Computed values

Pb3HgMgTe5 in R3m, uniaxial [0001] strain of +2.4% | TPSS | energy relative to the unstrained cell 2.132 meV/atom | uniaxial stress, positive in tension 0.922 GPa
Sc3W3As2 in Amm2, pressurized to 2 GPa | optB88-vdW | volume 17.5 Å³/atom